Ba2Zn4Ga3Ge (space group P-4m2) was studied in r2SCAN meta-GGA, where its mean Bader effective charge Q_B of Ba equals 1.21 e, its mean Bader effective charge Q_B of Zn equals -0.17 e, its mean Bader effective charge Q_B of Ga equals -0.39 e and its mean Bader effective charge Q_B of Ge equals -0.59 e. Sc2La3S7 (space group Cm) was studied in r2SCAN meta-GGA, where its mean Bader effective charge Q_B of La equals 1.87 e, its mean Bader effective charge Q_B of Sc equals 1.83 e and its mean Bader effective charge Q_B of S equals -1.32 e. Within r2SCAN+U, VTi3Sr4O12 (space group I4/mmm) is found to have a mean Bader effective charge Q_B of Sr of 1.63 e, a mean Bader effective charge Q_B of Ti of 2.37 e, a mean Bader effective charge Q_B of V of 2.23 e and a mean Bader effective charge Q_B of O of -1.32 e. Within r2SCAN meta-GGA, ZnB2S4O16 (space group P21/c) is found to have a mean Bader effective charge Q_B of Zn of 1.55 e, a mean Bader effective charge Q_B of B of 2.46 e, a mean Bader effective charge Q_B of S of 4.10 e and a mean Bader effective charge Q_B of O of -1.43 e. Within r2SCAN meta-GGA, Sc5InGa4 (space group P4/mmm) is found to have a mean Bader effective charge Q_B of Sc of 1.35 e, a mean Bader effective charge Q_B of In of -1.19 e and a mean Bader effective charge Q_B of Ga of -1.39 e. Y2UO6 (space group Immm) was studied in r2SCAN meta-GGA, where its mean Bader effective charge Q_B of Y equals 2.27 e, its mean Bader effective charge Q_B of U equals 2.99 e and its mean Bader effective charge Q_B of O equals -1.26 e. Sn5Ni5Nb4 (space group I-4) was studied in r2SCAN meta-GGA, where its mean Bader effective charge Q_B of Nb equals 1.16 e, its mean Bader effective charge Q_B of Ni equals -0.94 e and its mean Bader effective charge Q_B of Sn equals 0.01 e. GaMnSe3 (space group Pnma) was studied in r2SCAN meta-GGA, where its mean Bader effective charge Q_B of Mn equals 1.20 e, its mean Bader effective charge Q_B of Ga equals 1.06 e and its mean Bader effective charge Q_B of Se equals -0.75 e. Within r2SCAN meta-GGA, Ni12BaP6 (space group R-3m) is found to have a mean Bader effective charge Q_B of Ba of 1.30 e, a mean Bader effective charge Q_B of Ni of 0.14 e and a mean Bader effective charge Q_B of P of -0.50 e. Within r2SCAN meta-GGA, Cu3Ho2RbS5 (space group Cmcm) is found to have a mean Bader effective charge Q_B of Rb of 0.82 e, a mean Bader effective charge Q_B of Ho of 1.92 e, a mean Bader effective charge Q_B of Cu of 0.46 e and a mean Bader effective charge Q_B of S of -1.20 e. Within r2SCAN meta-GGA, Ru2NbMg (space group P4/mmm) is found to have a mean Bader effective charge Q_B of Mg of 1.59 e, a mean Bader effective charge Q_B of Nb of 1.14 e and a mean Bader effective charge Q_B of Ru of -1.37 e. Within r2SCAN meta-GGA, B4C (space group P1) is found to have a mean Bader effective charge Q_B of B of 0.48 e and a mean Bader effective charge Q_B of C of -1.92 e. Zn2TlLiBr6 (space group C2/c) was studied in r2SCAN+rVV10, where its mean Bader effective charge Q_B of Li equals 0.90 e, its mean Bader effective charge Q_B of Tl equals 0.69 e, its mean Bader effective charge Q_B of Zn equals 1.05 e and its mean Bader effective charge Q_B of Br equals -0.61 e. K3UTe4 (space group P2/c) was studied in r2SCAN+rVV10, where its mean Bader effective charge Q_B of K equals 0.79 e, its mean Bader effective charge Q_B of U equals 1.78 e and its mean Bader effective charge Q_B of Te equals -1.04 e. Within r2SCAN+rVV10, CuAlIBr3 (space group P1) is found to have a mean Bader effective charge Q_B of Cu of 0.50 e, a mean Bader effective charge Q_B of Al of 2.31 e, a mean Bader effective charge Q_B of I of -0.62 e and a mean Bader effective charge Q_B of Br of -0.73 e. La3Mg7Ga4 (space group C2/m) was studied in r2SCAN meta-GGA, where its mean Bader effective charge Q_B of La equals 1.24 e, its mean Bader effective charge Q_B of Mg equals 1.07 e and its mean Bader effective charge Q_B of Ga equals -2.80 e.